Task: estimate the HSE06 result for K<sub>2</sub>HfTaO<sub>6</sub> (Fm-3m, cubic).
Answer: density of states N(E) averaged over approximately E<sub>F</sub> ± 0.2 eV 0.446 states/eV per atom, VRH shear modulus G 103.1 GPa, polycrystalline Young's modulus (Hill) 258.7 GPa, elastic stiffness coefficient c<sub>11</sub> 386.2 GPa, elastic stiffness coefficient c<sub>12</sub> 70.41 GPa and elastic stiffness coefficient c<sub>44</sub> 77.03 GPa

Task: estimate the EAM (force field) result for L21 Co<sub>2</sub>FeAl (ε_[001] = -3.6%, uniaxial) (remark: without LO-TO splitting).
Answer: highest phonon wavenumber at q = 0 (without LO–TO splitting) 343 cm^-1

Task: estimate the r2SCAN result for In<sub>3</sub>B<sub>2</sub>As<sub>4</sub>Sb (R3m, rhombohedral).
Answer: computed energy band gap 0.0 eV

Task: estimate the r2SCAN+SOC result for HfPtPdCu (I-4m2, tetragonal) (+2.4% isotropic strain within the (001) plane) (remark: doubtful).
Answer: strain energy 12.22 meV/atom

Task: estimate the MACE-MPA-0 (machine-learned potential) result for TaVRu<sub>2</sub> (P4/mmm, tetragonal).
Answer: softest optical mode frequency at q = 0 (negative if unstable) 69.18 cm^-1

Task: estimate the PET-OMat-S (machine-learned potential) result for Hf<sub>6</sub>NiGa<sub>2</sub> (P-62m, hexagonal).
Answer: VRH shear modulus G 50.44 GPa, polycrystalline Young's modulus (Hill) 132.0 GPa, elastic stiffness coefficient c<sub>11</sub> 184.4 GPa, elastic stiffness coefficient c<sub>12</sub> 76.86 GPa, elastic stiffness coefficient c<sub>13</sub> 95.93 GPa and elastic stiffness coefficient c<sub>33</sub> 132.4 GPa

Task: estimate the optB88-vdW result for ZrTaIr<sub>2</sub> (Pm, monoclinic).
Answer: volume 18 Å^3/atom

Task: estimate the PBEsol result for YScV<sub>2</sub>O<sub>8</sub> (I-4, tetragonal).
Answer: static dielectric constant 21

Task: estimate the LDA result for Mg<sub>2</sub>ZrS<sub>3</sub>O (Cm, monoclinic).
Answer: ΔH<sub>f</sub> -1.8 eV per atom

Task: estimate the optB88-vdW result for Ba<sub>2</sub>Pt<sub>3</sub>Ga (Pmm2, orthorhombic).
Answer: density of states N(E) averaged over approximately E<sub>F</sub> ± 0.2 eV 0.523 states/eV per atom

Task: estimate the PBEsol+DMFT result for MnZn3Se4 (P-42m).
Answer: largest paramagnetic-state d-shell local moment at long times 4.804 Bohr magnetons and highest instantaneous on-site magnetic moment of the d electrons 4.824 Bohr magnetons

Task: estimate the HSE06 result for Cu<sub>2</sub>ZrP<sub>2</sub> (P-3m1, trigonal) (ε_[0001] = +4.5%, uniaxial).
Answer: computed energy band gap 0.0 eV